## monoclinic (P21/c) ZrO2 with Si on 6.25% of the cation sites, clamped to the polar phase's (001) plane at +2% biaxial strain, in its own lowest orientation, one quasi-random Zr30Si2O64 cell
r²SCAN+rVV10 results
mean Bader charge of Si: 3.29 e
mean Bader charge of Zr: 2.68 e
mean Bader charge of O: -1.36 e